DFT results

| Compound | Space group | System | Method | Remark | Result |
|---|---|---|---|---|---|
| Sc₃C | Immm, No. 71 | - | r2SCAN | - | mean atomic volume 19.6 Å^3/atom |
| Sr₃Si₂As₄ (001) | C2/c, No. 15 | 6.2 Å film | r2SCAN | - | surface energy γ 0.46 J/m² |
| full-Heusler MnFe₂Si | - | substitutional Re impurity at the Mn site, 1 in 8 | PBEsol | - | mean density of states in a window of roughly ±0.4 eV centred on E_F 0.852 states/eV per atom; spin polarization ratio near the Fermi energy 76.38 %; net spin magnetic moment per cell 23.76 μ_B; maximum local spin moment 2.465 μ_B |
| Cd₅HgS₃Se₃ | Cm, No. 8 | substitutional Zn impurity at the Cd site (site 1 of 5), 1 in 15 | DD-r2SCANH | - | theoretical maximum bandgap in the neighbourhood of the Fermi energy 1.895 eV; theoretical electronic gap between occupied and empty levels 1.895 eV |
| CaZn3Al | I4mm | - | PBEsol | - | mean atomic volume 18.7 Å^3/atom |
| LaAu2AgAl2 | P-3m1 | (11-20) surface, 11.0 Å film | r2SCAN | - | surface energy γ 1.13 J/m² |
| Nb₃C₂ | C2/m, No. 12 | - | HSE03 | - | mean density of states in a window of roughly ±0.4 eV centred on E_F 0.339 states/eV per atom |
| TiPt₂Al (110) | P4/mmm, No. 123 | 4.0 Å film | r2SCAN+SOC | - | mean density of states in a window of roughly ±0.2 eV centred on E_F 0.722 states/eV per atom |
| La₃PdZn | C2/m, No. 12 | - | SevenNet-l3i5 (machine-learned potential) | without LO-TO splitting | top zone-centre optical mode 187 cm⁻¹ |
| Mg₃Cd₂Zn₃S₈ | Pm, No. 6 | substitutional Ga impurity at the Mg site (site 3 of 3), 1 in 6 | PET-OMat-S (machine-learned potential) | - | ΔE_sub 2.22 eV |
| Mg₃Hf₂ | R3̄m, No. 166 | - | PBEsol | without LO-TO splitting | top zone-centre optical mode 250 cm⁻¹ |
| beta-gadolinium molybdate | P4̄2₁m, No. 113 | substitutional Cl impurity at the O site (site 3 of 4), 1 in 24 | RS-DDH | - | theoretical electronic gap between occupied and empty levels 3.333 eV; net spin magnetic moment per cell 29 μ_B; maximum local spin moment 6.935 μ_B |
| CaVB₄ (112̄0) | P6/mmm, No. 191 | 7.6 Å film | HSE06 | doubtful: it includes the strain energy of another functional's geometry | surface energy γ 2.08 J/m² |
| Cr₂₃C₆ | Fm3̄m, No. 225 | substitutional N impurity at the C site, 1 in 6 | rMGGAC | - | mean density of states in a window of roughly ±0.4 eV centred on E_F 0.805 states/eV per atom |
| Zr₃Ir₄ | R3̄, No. 148 | substitutional Au impurity at the Ir site (14-fold site), 1 in 16 | OFR2 | doubtful: it includes the strain energy of another functional's geometry | ΔE_sub 0.02 eV |
| HfNbN₂ | P6̄m2, No. 187 | substitutional B impurity at the N site (next to 3 Hf and 3 Nb), 1 in 24 | PBEsol | - | mean density of states in a window of roughly ±0.4 eV centred on E_F 0.293 states/eV per atom |
| In₃Sn | I4/mmm, No. 139 | - | optPBE-vdW | doubtful: it includes the strain energy of another functional's geometry | formation enthalpy 0.03 eV per atom |
| RbAgS₃ | - | slab cut parallel to the (001) plane, about 10 Å thick (on the ordered crystal's own axes), with Se for the outermost S | r2SCAN | - | theoretical bandgap 1.63 eV |
| PbGe₃O₈ | P2, No. 3 | - | PBEsol | - | mean atomic volume 10.3 Å^3/atom |
| LaYGaAl | F-43m | - | r2SCAN | - | length of lattice vector a 7.380 Å |
| BaSrSnTe₃ | C2, No. 5 | - | HSE06 | - | ρ 5.214 g/cm3; mean distance to the closest neighbouring atom 3.200 Å; length of lattice vector a 15.06 Å; unit-cell edge length b 6.805 Å; lattice parameter c 9.516 Å; ∠(a, c) of the conventional cell 108.4 ° |
| VPd2Cu | Cmmm | - | PBEsol+DMFT | - | theoretical bandgap 0.00 eV |
| Zr2RhNi6 | C2/m | - | r2SCAN | - | length of lattice vector a 4.628 Å; unit-cell edge length b 8.477 Å; lattice parameter c 6.301 Å; ρ 8.927 g/cm3; mean distance to the closest neighbouring atom 2.439 Å; ∠(a, c) of the conventional cell 106.4 ° |
| MgZn₆Se₇ | R3m, No. 160 | neutral Se vacancy defect (site 2 of 7), 42-atom cell, from the pure elements | r2SCAN | - | E_f 3.84 eV |
| Hf₅CuSb₃ | P6₃/mcm, No. 193 | - | r2SCAN | - | mean density of states in a window of roughly ±0.4 eV centred on E_F 0.504 states/eV per atom |
| Co₂NiGa₃ | P3̄m1, No. 164 | - | SevenNet-0 (machine-learned potential) | - | lowest zone-centre optic mode frequency (negative when imaginary) 65.16 cm⁻¹ |
| NbWMo₁₄ | P4/mmm, No. 123 | - | WC | - | mean density of states in a window of roughly ±0.4 eV centred on E_F 0.610 states/eV per atom |
| InGa₃ (100) | I4/mmm, No. 139 | 10.2 Å film | HISS | - | work function Φ 4.23 eV |
| CsK₂Cu₃Sb₂ | R3̄m, No. 166 | neutral Cu vacancy defect, 32-atom cell | r2SCAN | - | average outward breathing displacement of the defect's nearest neighbours -0.157 Å; largest atomic shift in the host crystal 0.391 Å |
| CaYAuSeTe₂ | Cmcm, No. 63 | substitutional Co impurity at the Au site, 1 in 6 | LC-ωPBE | - | theoretical maximum bandgap in the neighbourhood of the Fermi energy 5.677 eV; theoretical electronic gap between occupied and empty levels 5.677 eV; net spin magnetic moment per cell 2 μ_B; maximum local spin moment 1.854 μ_B |
| InGa3TeSe3 | P1 | neutral Se-on-Te antisite (site 1 of 2), 32-atom cell, from the pure elements | LDA | doubtful: it includes the strain energy of another functional's geometry | E_f -0.40 eV |
| Ir₃Zn₂ (101̄1) | R3̄m, No. 166 | 7.1 Å film | PBEsol | - | surface energy γ 2.47 J/m² |